HSE06 predicts that a F substitutional on P in cubic boron phosphide has a highest stable charge of 1 e and a lowest stable charge of -1 e.
rev-vdW-DF2 gives a 5-layer stack of BN in Ab Bc Cb Bc Ca stacking (sites lettered from the bottom, anions in capitals) (remark: not checked against measurements) a spacing between the facing atomic planes of layers 1 and 2 (from the bottom) of 3.273 Å, a spacing between the facing atomic planes of layers 2 and 3 (from the bottom) of 3.275 Å, a spacing between the facing atomic planes of layers 3 and 4 (from the bottom) of 3.271 Å and a spacing between the facing atomic planes of layers 4 and 5 (from the bottom) of 3.269 Å.
r2SCAN+rVV10 gives pseudomorphic Ir on Mo(100) (2 monolayers) (remark: the slab's magnetism may be an artefact) a work function of 4.97 eV, a shortest distance from the first layer to substrate Mo of 2.57 Å, a Bader charge per atom of the first layer of -0.51 e, a magnitude of the top layer's Hirshfeld spin moment per atom of 0.04 μB and a top layer's d-band centre relative to the Fermi level of -1.84 eV.
r2SCAN predicts that glide on (10-10) with slip vector 1/3[-12-10] in hexagonal aluminum nitride (P63mc) (between atomic planes 1.82 Å apart, under 3% tensile strain along the plane's normal, counting the work against that constant stress) (remark: not checked against measurements) has a unstable stacking fault energy (relaxed only along the normal) of 2543 mJ/m², a fraction of the slip at the energy's maximum (relaxed only along the normal) of 0.5 and a greatest restoring stress (relaxed only along the normal) of 26.35 GPa.